First-principles data

Within r2SCAN+rVV10, NaBaSb (P-62m) is found to have a volume of 35 Å³/atom.

Within r2SCAN+rVV10, RbMnBi (P4/nmm) is found to have a nearest neighbours (Mn–Bi) of 2.88 Å and a nearest neighbours (Rb–Bi) of 3.66 Å.

Y3Au2Ga3 (Cmcm) was studied in DFT (r2SCAN), where its absorption of a small sphere in water (400 to 700 nm) equals 20 μm²/μm³ and its absorption of a small sphere in water (700 to 1350 nm) equals 6.0 μm²/μm³.

Y3RhPt2InGe2 (Amm2) was studied in DFT (r2SCAN), where its plasma frequency equals 3.68 eV, its rms Fermi velocity equals 4.97 ×10⁵ m/s, its resistivity times mean free path equals 18.8 ×10⁻¹⁶ Ω m², its lowest plasma frequency equals 2.30 eV, its highest plasma frequency equals 4.89 eV and its resistivity times mean free path along best axis equals 10.6 ×10⁻¹⁶ Ω m².

TlSrNbS4 (P21/m) was studied in r2SCAN+rVV10 shifted to the HSE06 gap, where its refractive index at 589 nm (along b) equals 2.58, its refractive index at 589 nm (along c) equals 2.58 and its refractive index at 589 nm (perpendicular to the bc plane) equals 2.60.

KPbPdF6 (Imma) was studied in DFT (r2SCAN), where its electron effective mass equals 2.20 m_e.

KAs2Se4 (P-1) was studied in r2SCAN+rVV10, where its hole mass (at 8° from b) equals 0.49 m_e, its hole mass (at 16° from [1−11]) equals 1.4 m_e and its hole mass (at 17° from [10−1]) equals 2.8 m_e.

Within DFT (r2SCAN), NdCo2As2 (I4/mmm) is found to have an electrons per atom (filled shells, As 4p) of 3.7 and a band centre from the Fermi level (filled shells, As 4p) of -4.65 eV.

Within DFT (r2SCAN), BaNi2N4 (Cmmm) is found to have an interband ε2 (3 eV) of 8.8 and an interband ε2 (5 eV) of 3.0.

Within r2SCAN+rVV10, BaCuSbTe3 (P21/m) is found to have an elastic constant (C44) of 19.1 GPa, an elastic constant (C55) of 16.5 GPa, an elastic constant (C66) of 34.6 GPa, an elastic constant (C15) of -0.9 GPa, an elastic constant (C25) of -1.9 GPa and an elastic constant (C35) of 1.4 GPa.

Na6CrCl8 (I4/mmm) was studied in r2SCAN+U, where its Curie temperature equals 1.5 K, its mean field temperature equals 2.0 K, its Curie Weiss temperature equals 2.0 K, its magnon bandwidth equals 0.60 meV, its spin wave stiffness equals 2.4 meV Å² and its exchange stiffness equals 0.01 pJ/m.

YMg2Au4Ga (R-3m) was studied in DFT (r2SCAN), where its wavelength (dip in reflectance) equals 670 nm and its reflectance (dip in reflectance) equals 65 %.